trigonal Tb2GeBr2 in P-3m1
functional: HSE
remark: 4f levels left out
computed Eg: 0.40 eV

ZrGeTe3Se in Cmc21
functional: r2SCAN+rVV10
n(Zr 4d) per atom summed over filled states: 3.0
mean energy of the filled zirconium 4d states measured from the valence band edge: -2.56 eV
n(Ge 4s) per atom summed over filled states: 1.6
mean energy of the filled germanium 4s states measured from the valence band edge: -8.05 eV
n(Ge 4p) per atom summed over filled states: 2.3
n(Te 5s) per atom summed over filled states: 1.8